Simulation summary

Compound; Symmetry; Case; Functional; Remark; Result
hafnium carbide (HfC); Fm-3m, no. 225; Al diffusion via vacancies, Hf-site substitutional–vacancy pair, vacancy also on the Hf site; RPBE on r²SCAN geometries; not checked against measurements; impurity–vacancy binding energy (positive if attractive) 1.23 eV
w-aluminum nitride; -; complex formed by a S substitutional on N and a Ca substitutional on Al, charge +1, spin 1/2, about Cs symmetry, nucleus: Al with 4 N at 1.86 to 1.90 Å, 1.9 Å from the atom with the most spin, mean of 2 alike; HSE06 hybrid DFT; -; "integrated spin magnetization in the atom's Voronoi volume -0.005 electrons; integrated s spin density inside the atomic PAW sphere -0.003 electrons; p-projected spin magnetization within the atom's PAW sphere -0.006 electrons; Nd↑ − Nd↓ in the atom's PAW sphere 0.003 electrons"
cubic zinc sulfide; -; Re substitutional on Zn; r²SCAN with HSE06 band edges; such peaks were too low in GaN; peak photon energy emitted if hole capture by the 0 charge state is radiative 1.96 eV
AuAl2; Fm-3m; free-standing 0.42 nm thick (110) film, 2 atomic layers; r2SCAN meta-GGA; -; g(EF), electronic density of states per atom at the Fermi level 0.317 states/(eV atom)
Ga monomer on bare InAs(110); -; -; transition-state theory on PBEsol with r²SCAN+rVV10's prefactor; the same calculation in r2SCAN+rVV10 missed its lab check on barriers; "hopping rate per path in the second easiest direction at 25 °C 31 s⁻¹; hopping rate per path in the second easiest direction at 100 °C 4500 s⁻¹; hopping rate per path in the second easiest direction at 250 °C 1.3e+06 s⁻¹; hopping rate per path in the second easiest direction at 400 °C 3.1e+07 s⁻¹"
zinc blende GaN with Li on 8.33% of the cation sites and Zr on 16.7% of the cation sites; -; stress-free, one quasi-random Ga36Zr8Li4N48 cell; r²SCAN+rVV10; not checked against measurements; unit-cell parameter a 4.580 Å
hydroxylated (001) face of monoclinic-phase ZrO2 bearing 7.5 bridging OH groups per square nanometer; -; "surface Zr atom (bonded to 6 O, and to N of the adsorbate; 1.0 Å below the adsorbate-free surface's top heavy atom) beside the adsorbed product of the step O-H* + Hf(NMe2)4 → O-Hf(NMe2)3* + HNMe2, surface coverage 0.93 nm⁻²"; r²SCAN+rVV10; the product may have lower forms; "length of the shortest zirconium–oxygen bond 2.03 Å; distance from Zr to its farthest bonded O neighbor 2.37 Å; surface–adsorbate Zr–N bond length 2.52 Å"
individual Ir adatom at the Pd(111) B-step with triangular microfacets; -; -; transition-state theory on RPBE with PBEsol's prefactor; "the same calculation in r2SCAN+rVV10 missed its lab check on barriers; the adatom is metastable, as it's lower once it enters or rearranges the surface; the slab's magnetism may be an artefact; the prefactor is assumed, and may be tenfold off; only a scale, as the barrier is under 3 kT"; "Γex per path for step descent at 25 °C 7.2e+11 s⁻¹; Γex per path for step descent at 100 °C 9e+11 s⁻¹; Γex per path for step descent at 250 °C 1.1e+12 s⁻¹; Γex per path for step descent at 400 °C 1.3e+12 s⁻¹"
amorphous TaC with one added Bi atom; -; optimized from starting points in the largest free-volume pockets, avg. over sites; PBEsol on r²SCAN geometries; "the same calculation in r2SCAN missed its lab check; a learned potential made the glass; the glass settled further at some sites; single hops understate the barrier to diffusion"; "minimum single-hop barrier 2.99 eV; solution energy at the easiest hop's saddle against bulk Bi 4.76 eV"
polar Pca2₁ HfO2 containing Lu on 6.25% of cation sites together with compensating O-site vacancies on 1.56% of O sites; -; biaxially strained (-2%) (111) film, single Hf30Lu2O63 SQS, coherent polarization reversal by exchange of the polar and nonpolar spacer layers; DFT (PBEsol); "the same calculation in r2SCAN+rVV10 missed its lab check; real films switch at far lower fields"; "intrinsic coercive field for forward switching, from the steepest slope of the energy path 12.4 MV/cm; intrinsic coercive field from max. dE/dP along the path, backward switching 10.6 MV/cm"
(101)-oriented α-cristobalite SiO2 with a single-silanol surface concentration of 4.9 × 10¹⁴ cm⁻²; -; intact adsorbed tBuNHNH2, surface coverage 0.61 nm⁻²; r²SCAN on r²SCAN+rVV10 geometries; -; E_vac(with adsorbate) − E_vac(without adsorbate) -0.79 eV
interstitial H in amorphous In-Sn oxide (In:Sn = 9:1); -; -; HSE06 (relaxed in HSE06) + transition-state theory with r²SCAN prefactors; "a learned potential made the glass; the activation energy is too high, to judge by measurements on In-Ga-Zn oxides"; sample-to-sample standard deviation of the diffusion activation energy, charge +1, 100–400 °C 0.18 eV